With r2SCAN, we obtain for BN: monolayer hexagonal BN with 1 B, 1 F and 1 O added, and 2 N removed, structure 7db469 a total energy change from the initial state of -0.64 eV.
Calculations on TiN: the TiN(001) surface with 1 N and 4 O added, structure 45e0b8 with r2SCAN yield a total energy change from the initial state of 0.30 eV.
Calculations on Si: the Si(001) surface with 1 Br, 1 P and 1 Si added, structure e689e5 with PBEsol yield a total energy change from the initial state of 0.07 eV.
With r2SCAN, we obtain for SiC: 4H-SiC with 3 Cl and 1 Si added, in charge state +2, structure d8e025 a total energy change from the initial state of 1.20 eV.
Calculations on ZrO2: monoclinic ZrO2 with 1 Cl, 1 Nb and 1 O added, and 1 Zr removed, structure 3079fc with PBEsol yield a total energy change from the initial state of 0.38 eV.
With PBEsol, we obtain for WSe2: monolayer WSe2 with 2 Nb added, and 1 Se and 2 W removed, structure 5b5a2c a total energy change from the initial state of -3.70 eV.
Calculations on Ru: the Ru(0001) surface with 1 C, 1 Ru and 3 H added, structure 5bfcaf with r2SCAN yield a total energy change from the initial state of -0.59 eV.
Calculations on HfO2: monoclinic HfO2 with 1 Al and 1 H added, and 1 Hf and 2 O removed, structure 3cd101 with PBEsol yield a total energy change from the initial state of 0.17 eV.